We ran G0W0@ωB97X-D3(BJ)//ωB97X-D3(BJ) on gaseous GeCp2 (name: bis(cyclopentadienyl)germanium) (remark: not checked against measurements) and found that its binding energy of occupied level 12, counted from the highest, with levels of like energy grouped is 22.2 eV and its binding energy of occupied level 13, counted from the highest, with levels of like energy grouped is 26.7 eV.
We ran G0W0@ωB97X-D3(BJ)//ωB97X-D3(BJ) on gaseous AsMe2(NCO) (name: (isocyanato)dimethylarsine) (remark: not checked against measurements) and found that its binding energy of occupied level 12, counted from the highest, with levels of like energy grouped is 22.7 eV, its binding energy of occupied level 13, counted from the highest, with levels of like energy grouped is 23.9 eV, its binding energy of occupied level 14, counted from the highest, with levels of like energy grouped is 28.5 eV and its binding energy of occupied level 15, counted from the highest, with levels of like energy grouped is 33.5 eV.